Relaxed structures from a DFT study of the reaction BCl3 → BCl2* + Cl* (dissociative adsorption) on bare Pt(111)

They can include metastable forms and reference structures, such as a clean host or a free molecule. Learned potentials proposed many of the starting structures, and made any amorphous part.

A slab (BCl3Pt64), relaxed in r2SCAN+rVV10 with the first 32 atoms held:
68
Lattice="11.1024 0 0 -5.5512 9.615 0 0 0 22.5" pbc="T T F"
Pt 0 1.603 6
Pt 2.776 1.603 6
Pt 5.551 1.603 6
Pt 8.327 1.603 6
Pt -1.388 4.006 6
Pt 1.388 4.006 6
Pt 4.163 4.006 6
Pt 6.939 4.006 6
Pt -2.776 6.41 6
Pt 0 6.41 6
Pt 2.776 6.41 6
Pt 5.551 6.41 6
Pt -4.163 8.814 6
Pt -1.388 8.814 6
Pt 1.388 8.814 6
Pt 4.163 8.814 6
Pt 1.388 0.801 8.266
Pt 4.163 0.801 8.266
Pt 6.939 0.801 8.266
Pt 9.715 0.801 8.266
Pt 0 3.205 8.266
Pt 2.776 3.205 8.266
Pt 5.551 3.205 8.266
Pt 8.327 3.205 8.266
Pt -1.388 5.609 8.266
Pt 1.388 5.609 8.266
Pt 4.163 5.609 8.266
Pt 6.939 5.609 8.266
Pt -2.776 8.012 8.266
Pt 0 8.012 8.266
Pt 2.776 8.012 8.266
Pt 5.551 8.012 8.266
Pt 0.016 0.011 10.492
Pt 2.806 0.02 10.506
Pt 5.579 0.02 10.502
Pt 8.343 0.017 10.494
Pt -1.365 2.421 10.508
Pt 1.418 2.422 10.506
Pt 4.194 2.422 10.509
Pt 6.965 2.443 10.533
Pt -2.753 4.822 10.548
Pt 2.806 4.824 10.502
Pt 5.597 4.813 10.532
Pt -4.138 7.225 10.509
Pt -1.386 7.215 10.55
Pt 1.404 7.223 10.494
Pt 4.185 7.221 10.494
Pt 0.002 4.809 10.55
Pt 0.082 1.614 12.769
Pt 8.369 1.597 12.76
Pt 2.852 1.65 12.798
Pt 5.617 1.65 12.8
Pt -1.267 4.02 12.843
Pt 1.489 4.042 12.796
Pt 4.236 4.045 12.8
Pt 2.834 6.447 12.792
Pt -2.705 6.511 12.842
Pt 0.103 6.473 12.795
Pt 5.566 6.455 12.759
Pt 4.216 8.847 12.785
Pt -4.114 8.884 12.769
Pt -1.311 8.888 12.797
Pt 1.445 8.851 12.793
Pt 7.019 4.056 12.953
B 7.552 4.365 14.941
Cl -1.779 3.65 15.204
Cl -3.282 6.257 15.201
Cl 6.383 3.692 16.107

A slab (BCl3Pt64), relaxed in r2SCAN+rVV10 with the first 32 atoms held:
68
Lattice="11.1024 0 0 -5.5512 9.615 0 0 0 22.5" pbc="T T F"
Pt 0 1.603 6
Pt 2.776 1.603 6
Pt 5.551 1.603 6
Pt 8.327 1.603 6
Pt -1.388 4.006 6
Pt 1.388 4.006 6
Pt 4.163 4.006 6
Pt 6.939 4.006 6
Pt -2.776 6.41 6
Pt 0 6.41 6
Pt 2.776 6.41 6
Pt 5.551 6.41 6
Pt -4.163 8.814 6
Pt -1.388 8.814 6
Pt 1.388 8.814 6
Pt 4.163 8.814 6
Pt 1.388 0.801 8.266
Pt 4.163 0.801 8.266
Pt 6.939 0.801 8.266
Pt 9.715 0.801 8.266
Pt 0 3.205 8.266
Pt 2.776 3.205 8.266
Pt 5.551 3.205 8.266
Pt 8.327 3.205 8.266
Pt -1.388 5.609 8.266
Pt 1.388 5.609 8.266
Pt 4.163 5.609 8.266
Pt 6.939 5.609 8.266
Pt -2.776 8.012 8.266
Pt 0 8.012 8.266
Pt 2.776 8.012 8.266
Pt 5.551 8.012 8.266
Pt -1.375 2.397 10.504
Pt 1.401 2.398 10.506
Pt 4.184 2.395 10.499
Pt 6.961 2.419 10.522
Pt 0.014 4.803 10.504
Pt 2.789 4.806 10.501
Pt 5.567 4.813 10.533
Pt -1.389 7.187 10.522
Pt 1.416 7.203 10.503
Pt 4.207 7.189 10.542
Pt 6.945 7.198 10.533
Pt -5.541 9.608 10.501
Pt -2.756 9.605 10.499
Pt 0.031 9.599 10.487
Pt 2.799 9.598 10.503
Pt -2.775 4.809 10.575
Pt 5.578 1.545 12.77
Pt 0.037 1.585 12.794
Pt 2.806 1.591 12.785
Pt 8.383 1.554 12.787
Pt 6.955 3.92 12.845
Pt -1.318 3.972 12.781
Pt 1.427 3.992 12.793
Pt 4.161 3.978 12.762
Pt 0.076 6.394 12.787
Pt 2.831 6.396 12.802
Pt -2.687 6.45 12.846
Pt -4.135 8.839 12.763
Pt -1.32 8.828 12.772
Pt 1.444 8.787 12.796
Pt 4.208 8.782 12.802
Pt 5.614 6.379 12.966
B 6.159 6.063 14.951
Cl 6.434 4.17 15.212
Cl -3.168 6.77 15.215
Cl 4.996 6.731 16.126

A slab (BCl3Pt64), relaxed in r2SCAN+rVV10 with the first 32 atoms held:
68
Lattice="11.1024 0 0 -5.5512 9.615 0 0 0 22.5" pbc="T T F"
Pt 0 1.603 6
Pt 2.776 1.603 6
Pt 5.551 1.603 6
Pt 8.327 1.603 6
Pt -1.388 4.006 6
Pt 1.388 4.006 6
Pt 4.163 4.006 6
Pt 6.939 4.006 6
Pt -2.776 6.41 6
Pt 0 6.41 6
Pt 2.776 6.41 6
Pt 5.551 6.41 6
Pt -4.163 8.814 6
Pt -1.388 8.814 6
Pt 1.388 8.814 6
Pt 4.163 8.814 6
Pt 1.388 0.801 8.266
Pt 4.163 0.801 8.266
Pt 6.939 0.801 8.266
Pt 9.715 0.801 8.266
Pt 0 3.205 8.266
Pt 2.776 3.205 8.266
Pt 5.551 3.205 8.266
Pt 8.327 3.205 8.266
Pt -1.388 5.609 8.266
Pt 1.388 5.609 8.266
Pt 4.163 5.609 8.266
Pt 6.939 5.609 8.266
Pt -2.776 8.012 8.266
Pt 0 8.012 8.266
Pt 2.776 8.012 8.266
Pt 5.551 8.012 8.266
Pt -0.005 0.021 10.506
Pt 2.78 0.016 10.502
Pt 5.565 0.015 10.505
Pt 8.336 0.01 10.497
Pt -1.39 2.435 10.538
Pt 1.387 2.419 10.51
Pt 4.166 2.416 10.503
Pt 6.937 2.421 10.514
Pt -2.781 4.817 10.514
Pt -0.02 4.814 10.542
Pt 2.771 4.821 10.503
Pt 5.557 4.822 10.521
Pt -4.173 7.226 10.507
Pt -1.375 7.233 10.488
Pt 1.404 7.222 10.497
Pt 4.192 7.207 10.56
Pt -2.737 6.499 12.723
Pt 0.005 1.631 12.794
Pt 2.775 1.64 12.793
Pt 5.549 1.623 12.794
Pt 8.318 1.603 12.78
Pt 1.395 4.035 12.797
Pt 4.146 4.026 12.775
Pt 2.765 6.439 12.801
Pt 0.024 6.466 12.783
Pt 1.399 8.842 12.794
Pt -4.154 8.873 12.776
Pt -1.375 8.867 12.789
Pt 4.165 8.858 12.802
Pt 6.927 4.007 12.851
Pt -1.404 4.059 12.875
Pt 5.561 6.436 12.877
B 7.062 4.25 14.898
Cl -2.16 4.357 15.267
Cl 6.229 5.945 15.254
Cl 6.289 2.941 15.86

A slab (BCl3Pt64), relaxed in r2SCAN+rVV10 with the first 32 atoms held:
68
Lattice="11.1024 0 0 -5.5512 9.615 0 0 0 22.5" pbc="T T F"
Pt 0 1.602 6
Pt 2.776 1.602 6
Pt 5.551 1.602 6
Pt 8.327 1.602 6
Pt -1.388 4.006 6
Pt 1.388 4.006 6
Pt 4.163 4.006 6
Pt 6.939 4.006 6
Pt -2.776 6.41 6
Pt 0 6.41 6
Pt 2.776 6.41 6
Pt 5.551 6.41 6
Pt -4.163 8.814 6
Pt -1.388 8.814 6
Pt 1.388 8.814 6
Pt 4.163 8.814 6
Pt 1.388 0.801 8.266
Pt 4.163 0.801 8.266
Pt 6.939 0.801 8.266
Pt 9.715 0.801 8.266
Pt 0 3.205 8.266
Pt 2.776 3.205 8.266
Pt 5.551 3.205 8.266
Pt 8.327 3.205 8.266
Pt -1.388 5.609 8.266
Pt 1.388 5.609 8.266
Pt 4.163 5.609 8.266
Pt 6.939 5.609 8.266
Pt -2.776 8.012 8.266
Pt 0 8.012 8.266
Pt 2.776 8.012 8.266
Pt 5.551 8.012 8.266
Pt 2.761 0.008 10.491
Pt 5.535 0.014 10.493
Pt 8.3 0.018 10.502
Pt 11.074 0.017 10.505
Pt 1.358 2.42 10.505
Pt 4.141 2.419 10.508
Pt 6.915 2.441 10.531
Pt 9.685 2.421 10.508
Pt -0.029 4.822 10.502
Pt 5.53 4.82 10.547
Pt 8.283 4.81 10.531
Pt -1.408 7.218 10.494
Pt 1.372 7.22 10.495
Pt 6.915 7.223 10.508
Pt 2.775 4.808 10.55
Pt 4.163 7.212 10.55
Pt -0.073 1.644 12.796
Pt 2.698 1.609 12.766
Pt 5.513 1.593 12.758
Pt 8.265 1.646 12.799
Pt -1.456 4.039 12.799
Pt 1.292 4.035 12.795
Pt 4.047 4.016 12.843
Pt -2.787 6.449 12.758
Pt -0.054 6.441 12.793
Pt 2.677 6.467 12.796
Pt 5.484 6.505 12.843
Pt -1.436 8.842 12.784
Pt 1.335 8.845 12.792
Pt -4.208 8.878 12.766
Pt 4.09 8.882 12.795
Pt 6.862 4.051 12.954
B 6.328 4.36 14.941
Cl 4.556 3.644 15.203
Cl 6.059 6.251 15.203
Cl 7.495 3.688 16.109

A slab (BCl3Pt64), relaxed in r2SCAN+rVV10 with the first 32 atoms held:
68
Lattice="11.1024 0 0 -5.5512 9.615 0 0 0 22.5" pbc="T T F"
Pt 0 1.603 6
Pt 2.776 1.603 6
Pt 5.551 1.603 6
Pt 8.327 1.603 6
Pt -1.388 4.006 6
Pt 1.388 4.006 6
Pt 4.163 4.006 6
Pt 6.939 4.006 6
Pt -2.776 6.41 6
Pt 0 6.41 6
Pt 2.776 6.41 6
Pt 5.551 6.41 6
Pt -4.163 8.814 6
Pt -1.388 8.814 6
Pt 1.388 8.814 6
Pt 4.163 8.814 6
Pt 1.388 0.801 8.266
Pt 4.163 0.801 8.266
Pt 6.939 0.801 8.266
Pt 9.715 0.801 8.266
Pt 0 3.205 8.266
Pt 2.776 3.205 8.266
Pt 5.551 3.205 8.266
Pt 8.327 3.205 8.266
Pt -1.388 5.609 8.266
Pt 1.388 5.609 8.266
Pt 4.163 5.609 8.266
Pt 6.939 5.609 8.266
Pt -2.776 8.012 8.266
Pt 0 8.012 8.266
Pt 2.776 8.012 8.266
Pt 5.551 8.012 8.266
Pt 2.766 0.003 10.51
Pt 8.313 0.013 10.498
Pt 1.371 2.415 10.498
Pt 4.174 2.407 10.53
Pt 6.93 2.409 10.533
Pt 9.695 2.409 10.498
Pt -0.02 4.813 10.491
Pt 2.789 4.801 10.529
Pt 5.552 4.798 10.531
Pt -1.406 7.221 10.514
Pt 1.373 7.226 10.491
Pt 4.146 7.22 10.498
Pt 6.932 7.218 10.511
Pt -5.541 9.609 10.543
Pt 5.516 0.02 10.558
Pt 8.291 4.828 10.558
Pt 2.735 1.647 12.749
Pt 5.494 6.425 12.749
Pt 8.339 1.595 12.805
Pt -0.045 1.651 12.803
Pt -1.391 3.986 12.803
Pt 1.333 4.028 12.798
Pt 4.066 4.064 12.838
Pt -2.811 6.291 12.793
Pt -0.002 6.411 12.757
Pt 2.73 6.449 12.798
Pt 1.404 8.826 12.803
Pt 4.099 8.829 12.804
Pt -4.288 8.886 12.792
Pt -1.303 8.904 12.792
Pt 5.573 1.634 12.939
Pt 6.922 3.971 12.939
B 6.108 2.883 14.544
Cl -2.792 8.025 14.55
Cl 4.606 3.748 15.269
Cl 7.2 2.251 15.803

A slab (BCl3Pt64), relaxed in r2SCAN+rVV10 with the first 32 atoms held:
68
Lattice="11.1024 0 0 -5.5512 9.615 0 0 0 22.5" pbc="T T F"
Pt 0 1.603 6
Pt 2.776 1.603 6
Pt 5.551 1.603 6
Pt 8.327 1.603 6
Pt -1.388 4.006 6
Pt 1.388 4.006 6
Pt 4.163 4.006 6
Pt 6.939 4.006 6
Pt -2.776 6.41 6
Pt 0 6.41 6
Pt 2.776 6.41 6
Pt 5.551 6.41 6
Pt -4.163 8.814 6
Pt -1.388 8.814 6
Pt 1.388 8.814 6
Pt 4.163 8.814 6
Pt 1.388 0.801 8.266
Pt 4.163 0.801 8.266
Pt 6.939 0.801 8.266
Pt 9.715 0.801 8.266
Pt 0 3.205 8.266
Pt 2.776 3.205 8.266
Pt 5.551 3.205 8.266
Pt 8.327 3.205 8.266
Pt -1.388 5.609 8.266
Pt 1.388 5.609 8.266
Pt 4.163 5.609 8.266
Pt 6.939 5.609 8.266
Pt -2.776 8.012 8.266
Pt 0 8.012 8.266
Pt 2.776 8.012 8.266
Pt 5.551 8.012 8.266
Pt 2.776 0.025 10.494
Pt 5.546 0.036 10.514
Pt 8.312 0.015 10.499
Pt 11.085 0.027 10.5
Pt -1.401 2.426 10.5
Pt 1.379 2.434 10.503
Pt 4.168 2.424 10.527
Pt 6.924 2.433 10.528
Pt -0.014 4.838 10.493
Pt 2.786 4.824 10.532
Pt 5.546 4.823 10.547
Pt 8.29 4.817 10.534
Pt 1.371 7.238 10.491
Pt 6.928 7.228 10.509
Pt -1.433 7.218 10.55
Pt 4.18 7.217 10.556
Pt -4.184 8.93 12.749
Pt 8.347 1.63 12.789
Pt -0.022 1.672 12.801
Pt 2.73 1.664 12.779
Pt -1.399 4.062 12.772
Pt 1.319 4.067 12.8
Pt 4.041 4.106 12.823
Pt -2.728 6.521 12.812
Pt 0 6.478 12.797
Pt 2.697 6.507 12.807
Pt 5.453 6.56 12.818
Pt -1.381 8.923 12.798
Pt 1.36 8.869 12.805
Pt 4.114 8.918 12.806
Pt 5.537 1.622 12.902
Pt 6.921 3.954 12.889
B 6.065 2.838 14.506
Cl 6.943 6.246 14.721
Cl 4.577 3.716 15.231
Cl 7.186 2.256 15.761

A slab (BCl3Pt64), relaxed in r2SCAN+rVV10 with the first 32 atoms held:
68
Lattice="11.1024 0 0 -5.5512 9.615 0 0 0 22.5" pbc="T T F"
Pt 0 1.603 6
Pt 2.776 1.603 6
Pt 5.551 1.603 6
Pt 8.327 1.603 6
Pt -1.388 4.006 6
Pt 1.388 4.006 6
Pt 4.163 4.006 6
Pt 6.939 4.006 6
Pt -2.776 6.41 6
Pt 0 6.41 6
Pt 2.776 6.41 6
Pt 5.551 6.41 6
Pt -4.163 8.814 6
Pt -1.388 8.814 6
Pt 1.388 8.814 6
Pt 4.163 8.814 6
Pt 1.388 0.801 8.266
Pt 4.163 0.801 8.266
Pt 6.939 0.801 8.266
Pt 9.715 0.801 8.266
Pt 0 3.205 8.266
Pt 2.776 3.205 8.266
Pt 5.551 3.205 8.266
Pt 8.327 3.205 8.266
Pt -1.388 5.609 8.266
Pt 1.388 5.609 8.266
Pt 4.163 5.609 8.266
Pt 6.939 5.609 8.266
Pt -2.776 8.012 8.266
Pt 0 8.012 8.266
Pt 2.776 8.012 8.266
Pt 5.551 8.012 8.266
Pt -1.366 2.402 10.51
Pt 1.422 2.402 10.5
Pt 4.191 2.401 10.5
Pt 6.968 2.428 10.535
Pt -2.758 4.801 10.548
Pt 2.798 4.811 10.499
Pt 5.586 4.803 10.529
Pt -4.146 7.195 10.527
Pt -1.378 7.191 10.532
Pt 1.42 7.21 10.49
Pt 4.199 7.195 10.514
Pt -5.529 9.599 10.494
Pt -2.744 9.605 10.503
Pt 0.035 9.609 10.494
Pt 8.356 0.033 10.551
Pt -0.002 4.787 10.556
Pt 0.115 1.555 12.75
Pt 8.403 1.498 12.813
Pt 2.852 1.579 12.801
Pt 5.609 1.577 12.773
Pt -1.203 4.011 12.818
Pt 1.508 3.99 12.805
Pt 4.181 3.968 12.789
Pt 0.128 6.423 12.806
Pt 2.842 6.4 12.805
Pt -2.624 6.458 12.824
Pt 4.258 8.746 12.798
Pt -4.082 8.816 12.78
Pt -1.296 8.834 12.801
Pt 1.451 8.773 12.799
Pt 6.905 4.043 12.891
Pt 5.579 6.407 12.902
B 6.365 5.343 14.507
Cl 8.872 2.883 14.717
Cl -3.233 6.192 15.233
Cl 5.301 4.663 15.762

A slab (BCl3Pt64), relaxed in r2SCAN+rVV10 with the first 32 atoms held:
68
Lattice="11.1024 0 0 -5.5512 9.615 0 0 0 22.5" pbc="T T F"
Pt 0 1.602 6
Pt 2.776 1.602 6
Pt 5.551 1.602 6
Pt 8.327 1.602 6
Pt -1.388 4.006 6
Pt 1.388 4.006 6
Pt 4.163 4.006 6
Pt 6.939 4.006 6
Pt -2.776 6.41 6
Pt 0 6.41 6
Pt 2.776 6.41 6
Pt 5.551 6.41 6
Pt -4.163 8.814 6
Pt -1.388 8.814 6
Pt 1.388 8.814 6
Pt 4.163 8.814 6
Pt 1.388 0.801 8.266
Pt 4.163 0.801 8.266
Pt 6.939 0.801 8.266
Pt 9.715 0.801 8.266
Pt 0 3.205 8.266
Pt 2.776 3.205 8.266
Pt 5.551 3.205 8.266
Pt 8.327 3.205 8.266
Pt -1.388 5.609 8.266
Pt 1.388 5.609 8.266
Pt 4.163 5.609 8.266
Pt 6.939 5.609 8.266
Pt -2.776 8.012 8.266
Pt 0 8.012 8.266
Pt 2.776 8.012 8.266
Pt 5.551 8.012 8.266
Pt 8.317 0.01 10.521
Pt 1.388 2.391 10.497
Pt 4.162 2.422 10.539
Pt 6.937 2.395 10.525
Pt 9.708 2.404 10.529
Pt -0.03 4.793 10.52
Pt 2.773 4.791 10.513
Pt 5.57 4.784 10.528
Pt 8.328 4.797 10.53
Pt -1.39 7.209 10.499
Pt 1.408 7.178 10.535
Pt 4.16 7.19 10.502
Pt 6.915 7.189 10.537
Pt -2.772 9.605 10.501
Pt -0.007 9.6 10.495
Pt 5.553 9.607 10.497
Pt 5.539 1.525 12.79
Pt 8.323 1.508 12.829
Pt 0.005 1.575 12.785
Pt 2.749 1.554 12.801
Pt 4.178 3.87 12.791
Pt 1.328 3.968 12.763
Pt -2.736 6.441 12.797
Pt -0.047 6.392 12.807
Pt 2.664 6.438 12.789
Pt 5.646 6.44 12.784
Pt -4.142 8.831 12.803
Pt -1.401 8.799 12.818
Pt 1.331 8.796 12.801
Pt 4.179 8.796 12.755
Pt -1.397 3.999 12.929
Pt 6.979 3.979 12.88
B 8.32 3.846 14.51
Cl 4.134 5.582 14.56
Cl 8.32 2.139 15.279
Cl -2.834 5.142 15.738
